Computed values

r2SCAN run on Ca2Au (Pnma), (100) surface, ending in Ca over Ca finished: work function = 2.7 eV
r²SCAN+rVV10 run on LaCrSb3 (Pbcm), (010) surface, ending in Sb over half a plane of La2Sb2 and Sb finished: work function = 4.2 eV
r2SCAN run on Y6RuO12 (R-3), (0001) surface, ending in 3 O over 3 O and 3 Y finished: work function = 5.6 eV
r2SCAN run on (001) MnAu surface (P4/mmm), Mn termination above Au finished: work function = 3.2 eV
r2SCAN run on (101) CuAuSn surface (I4/mmm), a half layer of Cu termination above Au finished: work function = 4.6 eV
r2SCAN run on (11-2) Co2Pt surface (C2/m), Co2Pt termination above Co2Pt finished: work function = 5.0 eV
r2SCAN run on (110) W3B2 surface (P4/mbm), B termination above W2B2 finished: work function = 5.0 eV
r²SCAN+rVV10 run on (001) La2BiN surface (P4/nmm), La termination above Bi finished: work function = 3.6 eV